First-principles data

CuAl2 (I4/mcm), He migration by the interstitial mechanism, at the highest saddle for diffusion along [001], He next to 4 Al and 4 Cu; DFT-r2SCAN; ħω of He (softer of two modes perpendicular to the path, fixed host) 55 meV; vibrational quantum of He for the higher of two modes orthogonal to the reaction coordinate (rigid host) 55 meV
TiN (titanium nitride) (Fm-3m), He at a vacancy trap on the Ti sublattice, He at a site neighboring 6 N; DFT-r2SCAN; lowest of the three local vibrational mode energies of He (host atoms fixed) 74 meV; intermediate ħω of the three localized He modes in a rigid host lattice 74 meV; energy of the highest of the three local vibrational modes of He in a frozen host lattice 74 meV
Ni (nickel) (Fm-3m), helium interstitial, FM, lowest-energy site, He coordinated by 4 Ni; RPBE; lowest of the three local vibrational mode energies of He (host atoms fixed) 49 meV; intermediate ħω of the three localized He modes in a rigid host lattice 49 meV; energy of the highest of the three local vibrational modes of He in a frozen host lattice 49 meV
TiSi2 (titanium disilicide) (Fddd), helium interstitial, alternative low-energy interstitial position, He with 2 Ti and 1 Si neighbours, 1.34 Å from the nearest Si site of the perfect lattice; DFT-r2SCAN; lowest of the three local vibrational mode energies of He (host atoms fixed) 50 meV; intermediate ħω of the three localized He modes in a rigid host lattice 61 meV; energy of the highest of the three local vibrational modes of He in a frozen host lattice 106 meV